Relaxed structures from a DFT study of rock-salt MgO with 1 Zr for Mg and 1 Mg vacancy in 16 formula units; lowest arrangement found, stress-free

They can include metastable forms, forms that only their symmetry keeps from distorting, and reference structures, such as a clean host or a free molecule. Many lattices were held, and may come from another functional. Learned potentials proposed many of the starting structures, and made any amorphous part.

A crystal, started in the rock salt structure (Mg14ZrO16), loosely relaxed in PBEsol with the lattice free:
{"group": "Fmm2", "cell": {"a": 8.539, "b": 11.963, "c": 11.948}, "sites": [["Mg", "4a", 0, 0, 0.2551], ["Mg", "4a", 0, 0, 0.5084], ["Mg", "8c", 0, 0.245, 0.7499], ["Mg", "8c", 0, 0.246, 0.501], ["Mg", "16e", 0.2387, 0.124, 0.6317], ["Mg", "16e", 0.2447, 0.1259, 0.3715], ["O", "8b", 0.25, 0.25, 0.0005], ["O", "8b", 0.25, 0.25, 0.2511], ["O", "8c", 0, 0.1228, 0.1237], ["O", "8c", 0, 0.1259, 0.3762], ["O", "8c", 0, 0.1305, 0.8837], ["O", "8c", 0, 0.1316, 0.6201], ["O", "8d", 0.2341, 0, 0.2519], ["O", "8d", 0.2479, 0, 0.0007], ["Zr", "4a", 0, 0, 0.9938]]}

A crystal, started in the rock salt structure (Mg14ZrO16), relaxed in PBEsol with the lattice free:
{"group": "I4/mmm", "cell": {"a": 8.474, "c": 8.547}, "sites": [["Mg", "4c", 0, 0.5, 0], ["Mg", "8h", 0.2385, 0.2385, 0], ["Mg", "16n", 0, 0.2513, 0.2388], ["O", "4d", 0, 0.5, 0.25], ["O", "4e", 0, 0, 0.2603], ["O", "8f", 0.25, 0.25, 0.25], ["O", "8i", 0, 0.2659, 0], ["O", "8j", 0, 0.2472, 0.5], ["Zr", "2b", 0, 0, 0.5]]}

A crystal, started in the rock salt structure (Mg14ZrO16), relaxed in r2SCAN+rVV10 with the lattice free:
{"group": "I4/mmm", "cell": {"a": 8.434, "c": 8.504}, "sites": [["Mg", "4c", 0, 0.5, 0], ["Mg", "8h", 0.2382, 0.2382, 0], ["Mg", "16n", 0, 0.2515, 0.2385], ["O", "4d", 0, 0.5, 0.25], ["O", "4e", 0, 0, 0.2593], ["O", "8f", 0.25, 0.25, 0.25], ["O", "8i", 0, 0.2658, 0], ["O", "8j", 0, 0.2482, 0.5], ["Zr", "2b", 0, 0, 0.5]]}

A crystal, started in the rock salt structure (Mg14ZrO16), relaxed in LDA with the lattice free:
{"group": "I4/mmm", "cell": {"a": 8.38, "c": 8.447}, "sites": [["Mg", "4c", 0, 0.5, 0], ["Mg", "8h", 0.2384, 0.2384, 0], ["Mg", "16n", 0, 0.2513, 0.2387], ["O", "4d", 0, 0.5, 0.25], ["O", "4e", 0, 0, 0.2592], ["O", "8f", 0.25, 0.25, 0.25], ["O", "8i", 0, 0.2657, 0], ["O", "8j", 0, 0.2481, 0.5], ["Zr", "2b", 0, 0, 0.5]]}
